Computed values

rhombohedral TiNb3C3(11-20) surface [R3m], 7.7 Å thick film by HSEsol -> computed band-gap energy 0.00 eV